First-principles data

Task: estimate the r2SCAN result for the Ti3Al5 (112) surface (Pmmm).
Answer: surface formation energy 1.65 J/m^2